First-principles data

Q: What does RPBE give for an ordered alloy with Si on 1 of 16 Ge sites in Ge in Fd-3m (neutral Ge15Si cell of symmetry F-43m, in shear on (111) along [11-2], other stresses relaxed)?
A: The true shear stress τ at γ = 1.4% is 0.53 GPa, the true shear stress τ at γ = 3.5% is 1.28 GPa, the true shear stress τ at γ = 7% is 2.40 GPa, the true shear stress τ at γ = 10.5% is 3.36 GPa, the true shear stress τ at γ = 14% is 4.13 GPa and the true shear stress τ at γ = 17.5% is 4.69 GPa.

Q: What does DFT (PBEsol) give for orthorhombic hafnium disilicide (HfSi2) in #63 (C49 structure, axes c < a < b, in shear on (010) along [100], other stresses relaxed)?
A: The true shear stress τ at γ = 24.5% is 9.83 GPa.

Task: estimate the DFT (PBEsol) result for hexagonal tungsten monocarbide (WC) in #187 (WC-type structure, in shear on (11-22) along [-1-123], other stresses relaxed).
Answer: true shear stress τ at γ = 21% 67.9 GPa, true shear stress τ at γ = 24.5% 74.2 GPa, true shear stress τ at γ = 28% 76.7 GPa, true shear stress τ at γ = 31.5% 76.0 GPa and true shear stress τ at γ = 35% 65.9 GPa

Q: What does r2SCAN meta-GGA give for cubic CuBe in #221 (in shear on (110) along [1-11], other stresses relaxed)?
A: The true shear stress τ at γ = 1.4% is 0.73 GPa, the true shear stress τ at γ = 3.5% is 1.67 GPa, the true shear stress τ at γ = 7% is 3.00 GPa, the true shear stress τ at γ = 10.5% is 4.04 GPa, the true shear stress τ at γ = 12.2% is 4.14 GPa and the true shear stress τ at γ = 14% is 4.31 GPa.

Q: What does DFT (PBEsol) give for cubic cuprous iodide (CuI) in #216 (in shear on (111) along [1-10], other stresses relaxed)?
A: The true shear stress τ at γ = 21% is 2.19 GPa, the true shear stress τ at γ = 24.5% is 2.40 GPa, the true shear stress τ at γ = 28% is 2.57 GPa, the true shear stress τ at γ = 31.5% is 2.68 GPa, the true shear stress τ at γ = 35% is 2.75 GPa and the true shear stress τ at γ = 38.5% is 2.78 GPa.

Q: What does DFT (PBEsol) give for tetragonal indium metal (In) in #139 (body-centred tetragonal structure, in shear on (011) along [100], other stresses relaxed) (remark: in r2SCAN the structure is unstable, or nearly so, even before it's strained; so low a stress is rough, and there may be a later peak; past the peak, where the crystal may have given way)?
A: The true shear stress τ at γ = 3.9% is 0.14 GPa.

Q: What does r2SCAN meta-GGA give for tetragonal pentatungsten trisilicide (W5Si3) in #140 (W5Si3-type structure, in shear on (010) along [001], other stresses relaxed)?
A: The true shear stress τ at γ = 21% is 18.2 GPa, the true shear stress τ at γ = 22.6% is 18.2 GPa, the true shear stress τ at γ = 24.5% is 18.1 GPa and the true shear stress τ at γ = 28% is 17.8 GPa.

Task: estimate the r2SCAN meta-GGA result for cubic trimolybdenum silicide (Mo3Si) in #223 (Cr3Si-type structure, in shear on (001) along [010], other stresses relaxed).
Answer: true shear stress τ at γ = 1.4% 1.67 GPa, true shear stress τ at γ = 3.5% 4.17 GPa, true shear stress τ at γ = 7% 8.28 GPa, true shear stress τ at γ = 10.5% 12.2 GPa, true shear stress τ at γ = 14% 15.7 GPa and true shear stress τ at γ = 17.5% 18.5 GPa